First-principles data

Calculations on Cr at the Fe position in ScFeGe [P31m, no. 157] (site fraction 1/9) with GGA-PBE yield a cell length a of 6.527 Å, a unit-cell parameter c of 3.948 Å, an average bond length at the dopant site (6 nearest neighbors) of 2.587 Å and a volumetric strain based on volume per atom of 0.876 %.
Calculations on ordered Mg0.125Zn0.875O [P3m1, no. 156] with GGA-PBE yield a cell length a of 3.284 Å and a unit-cell parameter c of 21.09 Å.